## amorphous InGaZnO4 quenched at 3 K/ps, In atom (bonded to 5 O; 3.83 Å from the defect) at an O vacancy holding one H (charge +1; as H on metal; the missing O was bonded to 3 Ga; nearest metals Ga at 1.6 Å, Ga at 2.1 Å, Ga at 2.7 Å, Ga at 2.8 Å and In at 3.3 Å)
r²SCAN results
remark: such values missed their lab check, which had only other elements; a learned potential made the glass; includes a lasting rearrangement of the glass
indium-115 quadrupolar coupling C_Q: -297 MHz
electric field gradient asymmetry parameter: 0.57